Simulation summary

Formula; Symmetry; Case; Functional; Remark; Critical defect density n_c for a 10% loss of lattice thermal conductivity (LTC) at 300 K [per cm³]; Critical defect density n_c for a 50% loss of lattice thermal conductivity (LTC) at 300 K [per cm³]
zinc-blende Ge0.5Si0.5; F-43m, #216; interstitial Pt, ordered cell, neutral defect; PBEsol (partly with r2SCAN force constants) + T-matrix and Boltzmann transport; "the same calculation in r2SCAN missed its lab check; may not be converged in the phonon mesh; from a small supercell, whose images affect the defect strongly; the real, disordered material conducts heat much less well; rough, as an atom is too loosely held to be harmonic"; 6.8e+17; 1.8e+19